Simulation summary

| crystal | space group | system | functional | remark | result |
|---|---|---|---|---|---|
| wurtzite-type GaN containing 8.33 at.% substitutional phosphorus on an anion basis | - | Ga₄₈P₄N₄₄ cell at its equilibrium lattice parameters | DFT (PBEsol) | not checked against measurements | unit-cell parameter a 3.237 angstrom; lattice parameter c 5.275 angstrom |
| bulk FeF₃ crystal | R-3c | etch reaction FeF3(s) + 3 HCl(g) → FeCl3(g) + 3 HF(g) | r2SCAN+rVV10 | - | overall energy of reaction per atom etched 1.98 eV |
| monoclinic HfO₂ | - | Lu_Hf–W_Hf center, charge 0, spin 1/2, about C1 symmetry, nucleus: Hf with 7 O at 2.04 to 2.23 Å, 3.41 Å from the atom with the most spin | hybrid DFT (HSE06) | hardly checked against measurements for such a metal; the isotropic part lacks core polarization | A_iso(¹⁷⁷Hf) 26.4 MHz; ¹⁷⁷Hf dipolar HFC A_dip (A∥ = A_iso + 2A_dip) 0.96 MHz |
| bare β-Ga2O3(010) | - | surface Ga atom (bonded to 3 O, and to O of the adsorbate; 0.1 Å below the adsorbate-free surface's top heavy atom) beside intact adsorbed iPrOH, coverage 0.73 per nm² | PBEsol ΔSCF on r2SCAN+rVV10 geometries | its lab check passed, but had no case like this; the surface is metastable, as it has a lower form | ΔE_B(Ga 2p3/2) relative to the substrate line -0.11 eV |